Computed values

SiC (F-43m, no. 216), C knock-on, bonded to 4 Si, 184-atom cell at 0 K, kicked along [0.17 -1 0.01], 48° from pointing at a bonded neighbour, on a line that passes 0.7 Å from the C atom 4.3 Å ahead
functional: r2SCAN molecular dynamics
remark: not checked against measurements; from the kinematics of one head-on collision with a free atom
threshold Xe ion energy for any lasting displacement damage: 64.1 eV
threshold electron energy for any lasting knock-on damage: 98.4 keV

Si3N4, N knock-on, β-Si3N4 structure, on a threefold axis, bonded to 3 Si, 182-atom cell at 0 K, kicked along [-0.81 1 -0.19 -0.42], 18° from pointing at a bonded neighbour, on a line that passes 0.6 Å from the Si atom 1.6 Å ahead
functional: r2SCAN molecular dynamics
remark: not checked against measurements; from the kinematics of one head-on collision with a free atom
threshold Xe ion energy for any lasting displacement damage: 89.3 eV
threshold electron energy for any lasting knock-on damage: 170 keV

AlN (P6_3mc, no. 186), N knock-on, wurtzite structure, bonded to 4 Al, 192-atom cell at 0 K, kicked about 3° off the line of one of its bonds, towards that neighbour, 3° from pointing at a bonded neighbour, 71° from the c axis, on a line that passes 0.1 Å from the Al atom 1.9 Å ahead
functional: r2SCAN molecular dynamics
remark: not checked against measurements; from the kinematics of one head-on collision with a free atom
threshold Xe ion energy for any lasting displacement damage: 107 eV
threshold electron energy for any lasting knock-on damage: 200 keV

SiGe (F-43m), recoiling Ge atom, bonded to 4 Si, 144-atom cell at 0 K, kicked about 3° off [111], 68° from pointing at a bonded neighbour, on a line that passes 2.1 Å from the Si atom 4.1 Å ahead
functional: r2SCAN molecular dynamics
remark: not checked against measurements; from the kinematics of one head-on collision with a free atom
threshold Xe ion energy for any lasting displacement damage: 13.6 eV
threshold electron energy for any lasting knock-on damage: 316 keV

SiO2, Si knock-on, α-quartz structure, bonded to 4 O, 180-atom cell at 0 K, kicked about 3° off the line of one of its bonds, towards that neighbour, 3° from pointing at a bonded neighbour, 109° from the c axis, on a line that passes 0.1 Å from the O atom 1.6 Å ahead
functional: r2SCAN molecular dynamics
remark: this method missed its lab check in oxides; from the kinematics of one head-on collision with a free atom
threshold Xe ion energy for any lasting displacement damage: 48.9 eV
threshold electron energy for any lasting knock-on damage: 284 keV

HfO2, O knock-on, monoclinic baddeleyite structure, axes a < b < c, β = 99°, bonded to 4 Hf, 192-atom cell at 0 K, kicked about 3° off [001], 50° from pointing at a bonded neighbour, on a line that passes 0.2 Å from the O atom 2.6 Å ahead
functional: r2SCAN molecular dynamics
remark: this method missed its lab check in oxides; may be off, as a trajectory didn't conserve energy well; from the kinematics of one head-on collision with a free atom
threshold Xe ion energy for any lasting displacement damage: 50.9 eV
threshold electron energy for any lasting knock-on damage: 128 keV

Ge (Fd-3m, no. 227), Ge knock-on, bonded to 4 Ge, 144-atom cell at 0 K, kicked along [-1 -0.32 -0.49], 54° from pointing at a bonded neighbour, on a line that passes 0.6 Å from the Ge atom 4.7 Å ahead
functional: r2SCAN molecular dynamics
remark: not checked against measurements; from the kinematics of one head-on collision with a free atom
threshold Xe ion energy for any lasting displacement damage: 14.9 eV
threshold electron energy for any lasting knock-on damage: 340 keV

Al2O3, O knock-on, corundum structure, bonded to 4 Al, 190-atom cell at 0 K, kicked about 3° off [11-20], 24° from pointing at a bonded neighbour, on a line that passes 0.2 Å from the O atom 4.8 Å ahead
functional: r2SCAN molecular dynamics
remark: this method missed its lab check in oxides; from the kinematics of one head-on collision with a free atom
threshold Xe ion energy for any lasting displacement damage: 106 eV
threshold electron energy for any lasting knock-on damage: 242 keV